Computed values

Ba<sub>2</sub>AgAuIn (Pmmn) by PET-MAD-S 1.6 (machine-learned potential) → enthalpy of formation -0.57 eV/atom
Ga<sub>6</sub>As<sub>3</sub>P<sub>2</sub>Sb (Cm), +2% uniaxial strain along [001] by PET-MAD-S 1.6 (machine-learned potential) → cell volume per atom 23.3 Å3/atom
MgNi<sub>2</sub>Te<sub>3</sub> (P6<sub>3</sub>22), +0.8% biaxial strain in the (0001) plane by PBEsol+SOC → density of states within about 0.4 eV of the Fermi energy 0.603 states/eV per atom, E<sub>strain</sub> 0.882 meV atom⁻¹, ⟨σ<sub>∥</sub>⟩ (tension positive) 0.926 GPa
C<sub>34</sub>H<sub>30</sub>N<sub>4</sub>S<sub>2</sub> (P-1), at 4 GPa by r²SCAN+D4 → calculated E<sub>g</sub> 0.00 eV
Mn2N (Pnnm) by MS0 → calculated E<sub>g</sub> 0.00 eV
L12 Pt<sub>3</sub>Sn by mBEEF → density of states within about 0.2 eV of the Fermi energy 0.295 states/eV per atom, average electron speed at the Fermi level 3.296 10⁵ m/s
CsNa<sub>2</sub>Au<sub>3</sub>Sb<sub>2</sub> (R-3m) by PBEsol+D3 → cell volume per atom 26.1 Å3/atom
Ba<sub>2</sub>SrY<sub>3</sub>Ag<sub>3</sub>Al<sub>3</sub> (Imm2), on the lattice of Ba2SrY3Ag3In3 by BLYP → density of states within about 0.4 eV of the Fermi energy 0.772 states/eV per atom
CaAg<sub>2</sub>Si<sub>2</sub> (I4/mmm), -2.4% biaxial strain in the (100) plane by HSE → density of states within about 0.2 eV of the Fermi energy 0.237 states/eV per atom, E<sub>strain</sub> 12.88 meV atom⁻¹, ⟨σ<sub>∥</sub>⟩ (tension positive) -4.646 GPa
MoWB (P4/mbm) by HSE → calculated E<sub>g</sub> 0.00 eV
Hf5C3P2 (R-3m) by HSE → enthalpy of formation -1.21 eV/atom
Ge<sub>4</sub>S<sub>2</sub>SeTe (R3m), R3m order with 40% unlike pairs by r²SCAN → total energy minus that of the R3m configuration in which 20% of pairs are unlike -0.899 meV atom⁻¹